First-principles data

- tetragonal AlCuMg2Se4 in I-4, at a pressure of 6 GPa: HSE06 hybrid DFT electron band mass 0.20 m₀
- Ba4MgCr5O15 in P2/m: PBE+U volume 12.2 Å³ per atom
- rhombohedral GaAlS3 in R3m: rev-vdW-DF2 volume 18.6 Å³ per atom
- TiRuSi in P-62m: HSE06 hybrid DFT density of electronic states g(E) within roughly 0.2 eV on either side of the Fermi level 0.377 states/eV per atom